Calculated properties

At the self-consistent HSE06 on r²SCAN+rVV10 geometries level, an MFM capacitor at V = 0 (film: Pca21 ZrO2 (001), both electrodes: MoN (0001) with N termination) (tFE = 8 cation layers, MoN (NiAs type) strained to the FE, abrupt interfaces, single domain, P referenced to Fm-3m fluorite) (remark: the same calculation in HSE06 missed its lab check; the electrode is strained by up to 7.6%; an electrode reconstructed; a hybrid is unreliable in the metal) shows an EF − EV at the interface that the polarisation points towards of 1.53 eV.